At the LAK on r2SCAN geometries level, an In atom (bonded to 6 O; to 5 O without the defect; 2.05 Å from the defect) at an O vacancy (charge +2; the missing O was bonded to 3 In and 1 Ga; nearest metals In at 2.0 Å, In at 2.4 Å, In at 2.7 Å, Ga at 2.9 Å and In at 3.2 Å) in amorphous multicomponent oxide with In, Ga and Zn cations in a mole ratio of 4:2:3 (remark: such values missed their lab check, which had only other elements; a learned potential made the glass; the sign means little, as η is near 1) shows a ¹¹⁵In quadrupolar coupling constant C_Q of -169 MHz.

At the LAK on r2SCAN geometries level, an In atom (bonded to 4 O at 2.05 to 2.11 Å) in amorphous multicomponent oxide with In, Ga and Zn cations in a mole ratio of 1:1:2 (defect-free quenched configuration #3) (remark: such values missed their lab check, which had only other elements; a learned potential made the glass) shows a ¹¹⁵In quadrupolar coupling constant C_Q of -148 MHz.

At the HSE06 on r2SCAN geometries level, an In atom (bonded to 5 O at 2.00 to 2.58 Å) in amorphous multicomponent oxide with In, Ga and Zn cations in a mole ratio of 3:2:1 (defect-free quenched configuration #1) (remark: such values missed their lab check, which had only other elements; a learned potential made the glass) shows a ¹¹⁵In quadrupolar coupling constant C_Q of -360 MHz.

According to r²SCAN, an In atom (bonded to 6 O at 2.08 to 2.51 Å) in amorphous In-Ga oxide (In:Ga = 3:1) (defect-free, quenched sample 4) (remark: such values missed their lab check, which had only other elements; a learned potential made the glass) has a ¹¹⁵In quadrupolar coupling constant C_Q of -148 MHz and a η (EFG) of 0.16.

According to HSE06 on r2SCAN geometries, an In atom (bonded to 5 O; 3.35 Å from the defect) at an O vacancy holding one H (charge -1; as H on metal; the missing O was bonded to 2 In and 1 Ga; nearest metals In at 1.8 Å, In at 2.2 Å, Ga at 2.9 Å, Ga at 3.2 Å and Ga at 3.2 Å) in amorphous indium-gallium oxide (2:1 In:Ga) (remark: such values missed their lab check, which had only other elements; a learned potential made the glass; it may ionize in a larger cell; metals trap two of the electrons, and in HSE06 such forms are almost never as stable as charge +1) has a ¹¹⁵In quadrupolar coupling constant C_Q of 339 MHz.

According to LAK on r2SCAN geometries, an In atom (bonded to 6 O; 3.54 Å from the defect) at interstitial H (charge -1; as H on metal; nearest metals Ga at 1.7 Å, Zn at 1.8 Å, Zn at 2.6 Å, In at 3.0 Å and Ga at 3.1 Å) in amorphous InGaZnO4 (cooled at 270 K/ps) (remark: such values missed their lab check, which had only other elements; a learned potential made the glass; usually not the lowest form at this charge) has a ¹¹⁵In quadrupolar coupling constant C_Q of -228 MHz.

According to r²SCAN, an In atom (bonded to 6 O; 2.89 Å from the defect) at interstitial H (charge +1; as a hydroxyl; nearest metals In at 2.5 Å, In at 2.6 Å, In at 2.6 Å, In at 2.9 Å and In at 3.1 Å) in amorphous In-Ga-Zn oxide (In:Ga:Zn = 10:1:1) (remark: such values missed their lab check, which had only other elements; a learned potential made the glass) has a ¹¹⁵In quadrupolar coupling constant C_Q of 314 MHz and a η (EFG) of 0.23.

At the r2SCAN with semicore states level, an In atom (bonded to 6 O at 2.14 to 2.62 Å) in amorphous indium-zinc oxide (1:3 In:Zn) (defect-free quenched configuration #2) (remark: such values missed their lab check, which had only other elements; a learned potential made the glass) shows a ¹¹⁵In quadrupolar coupling constant C_Q of 241 MHz.

At the LAK on r2SCAN geometries level, an In atom (bonded to 6 O; to 5 O without the defect; 2.60 Å from the defect) at interstitial H (charge -1; as a hydroxyl; nearest metals Zn at 2.2 Å, In at 2.5 Å, In at 2.6 Å, Ga at 2.7 Å and Zn at 2.7 Å) in amorphous multicomponent oxide with In, Ga and Zn cations in a mole ratio of 2:2:1 (remark: such values missed their lab check, which had only other elements; a learned potential made the glass; metals trap two of the electrons, and in HSE06 such forms are almost never as stable as charge +1; includes a lasting rearrangement of the glass) shows a ¹¹⁵In quadrupolar coupling constant C_Q of -182 MHz.

At the r2SCAN with semicore states level, an In atom (bonded to 5 O at 2.08 to 2.31 Å) in amorphous In-Ga-Zn oxide (In:Ga:Zn = 3:1:2) (defect-free, quenched sample 6) (remark: such values missed their lab check, which had only other elements; a learned potential made the glass) shows a ¹¹⁵In quadrupolar coupling constant C_Q of 243 MHz.

At the HSE06 on r2SCAN geometries level, an In atom (bonded to 6 O; 3.16 Å from the defect) at interstitial H (charge -1; as H on metal; nearest metals Ga at 1.6 Å, Ga at 2.4 Å, Zn at 2.4 Å, Zn at 2.9 Å and In at 3.2 Å) in amorphous multicomponent oxide with In, Ga and Zn cations in a mole ratio of 5:1:6 (remark: such values missed their lab check, which had only other elements; a learned potential made the glass; usually not the lowest form at this charge; the sign means little, as η is near 1) shows a ¹¹⁵In quadrupolar coupling constant C_Q of -249 MHz.

According to HSE06 on r2SCAN geometries, an In atom (bonded to 5 O; to 6 O without the defect; 2.74 Å from the defect) at interstitial H (charge +1; as a hydroxyl; nearest metals In at 2.5 Å, In at 2.6 Å, In at 2.7 Å, In at 2.7 Å and In at 2.7 Å) in a-In2O3 (remark: such values missed their lab check, which had only other elements; a learned potential made the glass) has a ¹¹⁵In quadrupolar coupling constant C_Q of 390 MHz.

According to LAK on r2SCAN geometries, an In atom (bonded to 6 O; to 5 O without the defect; 2.78 Å from the defect) at an O vacancy holding two H (charge +2; as one H on metal and a hydroxyl; the missing O was bonded to 4 In; nearest metals In at 2.0 Å, In at 2.1 Å, In at 2.4 Å, In at 2.6 Å and In at 3.5 Å) in amorphous In-Zn oxide (In:Zn = 1:1) (remark: such values missed their lab check, which had only other elements; a learned potential made the glass) has a ¹¹⁵In quadrupolar coupling constant C_Q of 284 MHz.

According to r²SCAN, an In atom (bonded to 5 O at 2.03 to 2.56 Å) in amorphous multicomponent oxide with In, Ga and Zn cations in a mole ratio of 3:1:1 (defect-free quenched configuration #2) (remark: such values missed their lab check, which had only other elements; a learned potential made the glass) has a ¹¹⁵In quadrupolar coupling constant C_Q of -271 MHz and a η (EFG) of 0.24.

At the r2SCAN with semicore states level, an In atom (bonded to 5 O at 2.09 to 2.20 Å) in amorphous multicomponent oxide with In, Ga and Zn cations in a mole ratio of 2:1:1 (defect-free quenched configuration #5) (remark: such values missed their lab check, which had only other elements; a learned potential made the glass) shows a ¹¹⁵In quadrupolar coupling constant C_Q of 182 MHz.

At the LAK on r2SCAN geometries level, an In atom (bonded to 6 O; 3.72 Å from the defect) at interstitial H (charge -1; as H on metal; nearest metals In at 1.9 Å, In at 1.9 Å, In at 2.5 Å, In at 2.8 Å and Zn at 3.3 Å) in amorphous multicomponent oxide with In, Ga and Zn cations in a mole ratio of 5:1:3 (remark: such values missed their lab check, which had only other elements; a learned potential made the glass; usually not the lowest form at this charge) shows a ¹¹⁵In quadrupolar coupling constant C_Q of -96 MHz.